DFT results

At the HSE06 hybrid DFT level, Ga$_{4}$Pd$_{2}$RuCa in R$\bar{3}$m shows a density of states within about 0.4 eV of the Fermi energy of 0.299 states/eV per atom.
According to HSEsol, a neutral C vacancy (site 2 of 3) in Ta5NbC6 in P-3m1 (48-atom cell) has a density of states within about 0.4 eV of the Fermi energy of 0.279 states/eV per atom.
At the HSE06 hybrid DFT level, the Ni$_{Au}$ defect (next to 7 In and 1 Sb) in In$_{4}$Au$_{3}$Sb$_{2}$ in P3m1 (1/12 substitution) shows a density of states within about 0.4 eV of the Fermi energy of 0.302 states/eV per atom.
According to r2SCAN meta-GGA, the neutral Mg$_{Sc}$ defect in Sc$_{2}$MgCSb in P4/mmm (30-atom supercell) has a density of states within about 0.4 eV of the Fermi energy of 0.358 states/eV per atom.
At the HSE06 hybrid DFT level, As substituting for Cu in Cu in Fm-3m (1 in 27) (remark: doubtful) shows a density of states within about 0.4 eV of the Fermi energy of 0.250 states/eV per atom.
According to WC, the Sn$_{Cu}$ defect in CuPt$_{7}$ in Fm$\bar{3}$m (Sn doping level: 25%) (remark: doubtful) has a density of states within about 0.4 eV of the Fermi energy of 1.095 states/eV per atom.
According to r²SCAN+D3(BJ), the Sb$_{Te}$ defect in 1T-hafnium ditelluride in P$\bar{3}$m1 (1/18 substitution) has a density of states within about 0.4 eV of the Fermi energy of 0.203 states/eV per atom.
According to N12, Pd$_{4}$MgBa$_{2}$Sb$_{3}$ in P$\bar{4}$m2 has a density of states within about 0.4 eV of the Fermi energy of 0.470 states/eV per atom.
At the DFT-LDA level, the Ir$_{Pd}$ defect in palladium ditelluride in P$\bar{3}$m1 (Ir doping level: 11.1%) shows a density of states within about 0.4 eV of the Fermi energy of 0.475 states/eV per atom.
According to HSE12s, the Ba$_{Sr}$ defect in AuIrSr$_{2}$C in P4/mmm (1/12 substitution) has a density of states within about 0.4 eV of the Fermi energy of 0.312 states/eV per atom.
At the HSE06 hybrid DFT level, Sc3ZnGa2 in P4/mmm shows a density of states within about 0.4 eV of the Fermi energy of 0.401 states/eV per atom.
At the HSE06 hybrid DFT level, Zn$_{2}$Ca in P6$_{3}$/mmc shows a density of states within about 0.4 eV of the Fermi energy of 0.368 states/eV per atom.